HSEsol predicts that a 2D sheet of PtS₂ in P3̄m1, #164 (layer count 4) has a valence band maximum below the vacuum level of 5.76 eV.

PBE predicts that the (111) surface of vacancy-ordered double perovskite Cs2PbCl6 in Fm-3m (12.5 Å film) has a valence band maximum below the vacuum level of 6.97 eV.

PBEsol predicts that the (100) face of Sr₂TiSnO₆ in I4/m, #87 (8.4 Å thick film) has a valence band maximum below the vacuum level of 6.24 eV.

PBEsol predicts that the (10-10) surface of AgRhO2 in P63/mmc (13.2 Å film) has a valence band maximum below the vacuum level of 4.73 eV.

PBE predicts that the (11-20) surface of wurtzite AlAs in P63mc (10.0 Å film) has a valence band maximum below the vacuum level of 5.35 eV. Measurements on AlAs (F-43m) find an ionisation energy of 6 eV.

rev-vdW-DF2 gives a 2D sheet of HfZr₂TiSe₈ in P2/m, #10 (layer count 2) a valence band maximum below the vacuum level of 5.55 eV.

PBE predicts that a (110) film of SrS (about 8 Å thick, with Ba for the outermost Sr) has a valence band maximum below the vacuum level of 3.53 eV.

PBE gives the (010) face of InAlN₂ in Pmc2₁, #26 (17.4 Å thick film) a valence band maximum below the vacuum level of 5.06 eV.